AlCuNiTa (space group No. 216) by SCAN → average volume per atom 13 Å³ per atom
Al$_2$AsGaInP$_3$ (space group No. 38) by PBEsol+D3 → average volume per atom 22 Å³ per atom
InAl3PSb3 (space group R3m) by r2SCAN → average volume per atom 28 Å³ per atom
Ag2Zn3Al3 (space group R32) by HSE06 → average volume per atom 16 Å³ per atom